According to r2SCAN, Cu2Zn3 (Fdd2) has a mean Bader basin volume (Cu) of 12.9 Å³ and a mean Bader basin volume (Zn) of 12.7 Å³.